Simulation summary

VRu (space group P4/mmm, No. 123) / HSE06 hybrid DFT / formation energy -0.34 eV/atom